{"compound": "Y3LaS6", "space_group": "P21/m", "system": "temperature: 300", "method": "Boltzmann equation in PBEsol", "directionally averaged lattice thermal conductivity κl at 300 K from the phonon BTE with PBEsol force constants [W m-1 K-1]": 3.66, "lattice thermal conductivity along the least conductive direction at 300 K (BTE, PBEsol) [W m-1 K-1]": 2.67, "max/min anisotropy ratio of κ_lat at 300 K from Boltzmann transport calculations using the PBEsol functional": 1.81, "mean relative phonon linewidth at 300 K (BTE, PBEsol) [%]": 1.49, "interband tunnelling share of κ_lat at 300 K (Boltzmann equation, PBEsol functional) [%]": 6.08}
{"compound": "SrP3", "space_group": "C2/m", "system": "(011) surface", "method": "r²SCAN", "specific surface energy [J/m2]": 0.64}
{"compound": "In3PTe3", "space_group": "Pmn21", "method": "r2SCAN+rVV10", "calculated Kane energy at the minimum direct band gap [eV]": 0.84, "calculated absorption onset offset E_onset − Eg [eV]": 0.84}
{"compound": "Hf5K4O12", "space_group": "P-3m1", "method": "HSE06", "maximum directional lattice thermal conductivity κ_lat at T = 300 K (BTE with HSE06 force constants) [W m-1 K-1]": 5.04}
{"compound": "rocksalt KH", "method": "r²SCAN", "shear elastic modulus [GPa]": 11, "elastic modulus [GPa]": 27}
{"compound": "half-Heusler PtYSb", "method": "r²SCAN", "highest principal lattice thermal conductivity (LTC) at 300 K from an r2SCAN phonon BTE calculation [W m-1 K-1]": 4.18}
{"compound": "Bi2Fe", "space_group": "I4/mcm", "method": "r²SCAN", "shear elastic modulus [GPa]": 19, "elastic modulus [GPa]": 52}
{"compound": "CrLiGeO4", "space_group": "Imma", "method": "r²SCAN", "mass density [g cm⁻³]": 4.70, "decomposition energy ΔEd (compound minus competing phases) [meV atom⁻¹]": -30, "cohesive energy [eV atom⁻¹]": 5.10, "measured": "CrLiGeO4 (spinel, Fd-3m): density 4.72 g/cm³ (X-ray density)"}
{"compound": "Th3C2O", "space_group": "Immm", "system": "(0 1 0) slab", "method": "r2SCAN+rVV10", "work function φ [eV]": 2.37}
{"compound": "RbMg4P3", "space_group": "P4/mmm", "method": "AMSET without the carriers' screening of phonons (r2SCAN's bands fitted to HSE06's, with spin-orbit coupling)", "AMSET electron drift mobility at T = 900 K [cm2/V·s]": 11, "AMSET power factor at 900 K and optimal electron doping [μW/(cm K²)]": 5.4, "thermoelectric power from AMSET for 10¹⁹ electrons/cm³ at 900 K [uV/K]": -355, "zT_max (n-type, 900 K, assumed κ_lat)": 0.34, "electron mobility μe at 900 K along the second-highest-mobility axis (AMSET) [cm2/V·s]": 12, "intrinsic electron–polar-phonon scattering rate at 900 K [per ps]": 383.9}
{"compound": "Zn2Ir3Ac", "space_group": "P6/mmm", "system": "(30-31) slab", "method": "r²SCAN", "specific surface energy [J/m2]": 1.71}
{"compound": "spinel Co2ZnS4", "system": "(1 0 0) slab, treated as non-magnetic", "method": "r²SCAN", "specific surface energy [J/m2]": 0.96}
{"compound": "CdCuPr", "space_group": "P-62m", "method": "r²SCAN", "formation enthalpy [eV atom⁻¹]": -0.28}
{"compound": "tetragonal WCaO4", "method": "r2SCAN+rVV10", "mass density [g cm⁻³]": 6.24, "decomposition energy ΔEd (compound minus competing phases) [meV atom⁻¹]": -135, "cohesive energy [eV atom⁻¹]": 6.58, "measured": "density 6060 kg/m³, or 6.06 g/cm³"}
{"compound": "NaInSe2", "space_group": "R-3m", "method": "strained cells' stresses (r2SCAN+rVV10)", "longitudinal elastic constant supplied to AMSET [GPa]": 84}
{"compound": "alpha-UCdO4", "method": "r²SCAN", "formation enthalpy [eV atom⁻¹]": -2.64}